DFT results

Within PBE0-D3(BJ) on r²SCAN+rVV10 geometries, the reaction Si-OH + H2O → Si-OH + H2O of one molecule with one Si-OH bond in amorphous SiO₂ with one OH group per six Si atoms (Si₃₆O₇₅H₆ model) (attack at Si with 4 O nearest neighbors, breaking a typical 1.61 Å bond to O, which has 1 H and 1 Si as neighbors and a bond angle of 127°) (remark: not checked against measurements; the glass is a bond-switching model) is found to have an energy of the pre-reaction complex relative to the gas-phase molecule and the bare glass of -0.48 eV.